DFT results

Ta5W3 [R32], -1% uniaxial strain along [0001] | DFT-PBEsol | density of states within about 0.2 eV of the Fermi energy 1.044 states/eV per atom | elastic strain energy 0.451 meV per atom | σ (uniaxial, tension positive) -1.171 GPa